Simulation summary

* SnGa (Aem2): DFT (r2SCAN) D(E) averaged from about 0.2 eV below to about 0.2 eV above EF 0.373 states/eV per atom
* Ir2Pd (I4/mmm): DFT-PBEsol D(E) averaged from about 0.2 eV below to about 0.2 eV above EF 1.325 states/eV per atom
* Na2Ga2Se3Te (P3m1), on the lattice of In2Ga2Se3Te: DFT (LDA) D(E) averaged from about 0.2 eV below to about 0.2 eV above EF 0.794 states/eV per atom
* Ni2TeO (P4/mmm): DFT-PBE (remark: not the ground state) D(E) averaged from about 0.2 eV below to about 0.2 eV above EF 0.843 states/eV per atom, average band velocity magnitude at EF 4.338 10⁵ m/s, degree of spin polarisation around EF -19.72 %, maximum local spin moment 0.771 μB
* RhCu5Al2 (R-3m): revTPSS D(E) averaged from about 0.2 eV below to about 0.2 eV above EF 0.308 states/eV per atom
* HfSi (Cmmm), on the lattice of TiSi: DFT-PBEsol D(E) averaged from about 0.2 eV below to about 0.2 eV above EF 0.314 states/eV per atom, average band velocity magnitude at EF 7.117 10⁵ m/s
* CsCl-type LaHg (Pm-3m): revPBE D(E) averaged from about 0.2 eV below to about 0.2 eV above EF 1.356 states/eV per atom, average band velocity magnitude at EF 3.398 10⁵ m/s
* ZrTaC2 (P4/mmm), -0.8% biaxial strain in the (001) plane: DFT-PBE D(E) averaged from about 0.2 eV below to about 0.2 eV above EF 0.285 states/eV per atom, average band velocity magnitude at EF 7.505 10⁵ m/s, strain energy Es 3.483 meV per atom, direction-averaged in-plane stress σip (positive for tension) -5.465 GPa
* SrHfRu4Si4 (C2/m), -0.8% biaxial strain in the (010) plane: RPBE D(E) averaged from about 0.2 eV below to about 0.2 eV above EF 0.480 states/eV per atom
* IrCu5 (R-3m), at 6 GPa: WC D(E) averaged from about 0.2 eV below to about 0.2 eV above EF 0.618 states/eV per atom
* ZrCrN2 (P-3m1): DFT-PBE (remark: not the ground state) D(E) averaged from about 0.2 eV below to about 0.2 eV above EF 0.322 states/eV per atom, degree of spin polarisation around EF 40.26 %, maximum local spin moment 2.071 μB
* rocksalt europium monoxide, -0.5% uniaxial strain along [111]: PBE+U (remark: doubtful: the result may owe much to the strain of another method's geometry) D(E) averaged from about 0.2 eV below to about 0.2 eV above EF 0.133 states/eV per atom, degree of spin polarisation around EF 99.75 %
* germanium carbide (P-6m2): DFT-PBE D(E) averaged from about 0.2 eV below to about 0.2 eV above EF 0.389 states/eV per atom, average band velocity magnitude at EF 9.893 10⁵ m/s, total-energy difference E − E_Pm 814.9 meV per atom
* calcite-type VBO3 (R-3c): DFT-PBEsol D(E) averaged from about 0.2 eV below to about 0.2 eV above EF 0.409 states/eV per atom, degree of spin polarisation around EF 100 %, maximum local spin moment 1.552 μB
* VHfCN (P4/mmm): DFT-PBEsol D(E) averaged from about 0.2 eV below to about 0.2 eV above EF 0.613 states/eV per atom, average band velocity magnitude at EF 4.455 10⁵ m/s, degree of spin polarisation around EF 6.16 %, Hill-averaged shear modulus GH 189.2 GPa, Hill-averaged Young's modulus 463.2 GPa, second-order elastic constant C11 483.8 GPa
* KAu5 (P6/mmm): DFT (LDA) D(E) averaged from about 0.2 eV below to about 0.2 eV above EF 0.202 states/eV per atom
* InGaNSb (R3m): DFT (r2SCAN) D(E) averaged from about 0.2 eV below to about 0.2 eV above EF 0.163 states/eV per atom
* SrPdGa3 (Cmcm): WC D(E) averaged from about 0.2 eV below to about 0.2 eV above EF 0.309 states/eV per atom
* WHfO4 (P-6m2): PBE+D3(BJ) (remark: doubtful) D(E) averaged from about 0.2 eV below to about 0.2 eV above EF 0.102 states/eV per atom
* ordered Zr0.5Hf0.5N (P4/mmm), on the lattice of ZrTiN2: DFT-PBE D(E) averaged from about 0.2 eV below to about 0.2 eV above EF 0.282 states/eV per atom, average band velocity magnitude at EF 10.78 10⁵ m/s
* NbZrV2Si4 (Pmm2): DFT-PBEsol D(E) averaged from about 0.2 eV below to about 0.2 eV above EF 0.701 states/eV per atom
* SnPbGe2 (R3m), +1% uniaxial strain along [0001]: revTPSS D(E) averaged from about 0.2 eV below to about 0.2 eV above EF 0.118 states/eV per atom, strain energy Es 0.661 meV per atom, uniaxial stress (tension positive) 0.673 GPa
* silver: DFT (LDA) D(E) averaged from about 0.2 eV below to about 0.2 eV above EF 0.256 states/eV per atom, average band velocity magnitude at EF 14.47 10⁵ m/s, Hill-averaged shear modulus GH 38.43 GPa, Hill-averaged Young's modulus 105.3 GPa, second-order elastic constant C11 161.7 GPa, second-order elastic constant C12 121.0 GPa [experiment: shear modulus = 27 GPa (isotropic), Young's modulus = 75.8 GPa (fcc, average), C11 = 124 GPa (fcc, 298 K), C12 = 92 GPa (cubic, single crystal, 298 K, adiabatic)]
* L12 Au3Cu, +1% uniaxial strain along [001]: r2SCAN+D4 (remark: doubtful) D(E) averaged from about 0.2 eV below to about 0.2 eV above EF 0.315 states/eV per atom
* MoReS4 (Cm), -2.4% uniaxial strain along [010]: DFT-PBEsol D(E) averaged from about 0.2 eV below to about 0.2 eV above EF 0.406 states/eV per atom
* Hg2SnS2Te (Imm2): DFT-PBEsol D(E) averaged from about 0.2 eV below to about 0.2 eV above EF 0.315 states/eV per atom
* ZrSiSe4 (P-4m2), at 4 GPa: rSCAN D(E) averaged from about 0.2 eV below to about 0.2 eV above EF 0.161 states/eV per atom
* BiSe3 (P4/mmm): DFT-PBE (remark: doubtful) D(E) averaged from about 0.2 eV below to about 0.2 eV above EF 0.636 states/eV per atom, average band velocity magnitude at EF 8.950 10⁵ m/s
* copper indium oxide (P4mm): DFT-PBE D(E) averaged from about 0.2 eV below to about 0.2 eV above EF 0.361 states/eV per atom, average band velocity magnitude at EF 4.946 10⁵ m/s
* HfTaTiO6 (Imm2): DFT (r2SCAN) (remark: doubtful: the run may have ended in a false, metastable or unconverged electronic or spin state) D(E) averaged from about 0.2 eV below to about 0.2 eV above EF 0.507 states/eV per atom
* NbW2 (Fmmm), +1.6% biaxial strain in the (001) plane: DFT-PBE D(E) averaged from about 0.2 eV below to about 0.2 eV above EF 0.471 states/eV per atom, average band velocity magnitude at EF 7.485 10⁵ m/s, strain energy Es 9.910 meV per atom, direction-averaged in-plane stress σip (positive for tension) 5.821 GPa
* RhNiAuZn (F-43m): DFT-PBE D(E) averaged from about 0.2 eV below to about 0.2 eV above EF 1.031 states/eV per atom, average band velocity magnitude at EF 1.851 10⁵ m/s, degree of spin polarisation around EF -62.97 %, maximum local spin moment 0.500 μB